Simulation summary

| crystal | symmetry | theory | result |
|---|---|---|---|
| Ag2NiO2 | C2/m | DFT-r2SCAN | average partial charge on silver by Bader partitioning 0.31 e; average partial charge on nickel by Bader partitioning 1.42 e; average partial charge on oxygen by Bader partitioning -1.02 e |
| orthorhombic Sr3Pd4In4 | Immm, no. 71 | DFT-r2SCAN | average partial charge on strontium by Bader partitioning 1.36 e; average partial charge on palladium by Bader partitioning -1.08 e; average partial charge on indium by Bader partitioning 0.06 e |
| tetragonal Ir2VAl | P4/mmm, no. 123 | DFT-r2SCAN | average partial charge on iridium by Bader partitioning -1.76 e; average partial charge on vanadium by Bader partitioning 1.27 e; average partial charge on aluminum by Bader partitioning 2.24 e |
| Ni6AgAl | P4/mmm | DFT-r2SCAN | average partial charge on nickel by Bader partitioning -0.31 e; average partial charge on silver by Bader partitioning -0.16 e; average partial charge on aluminum by Bader partitioning 2.05 e |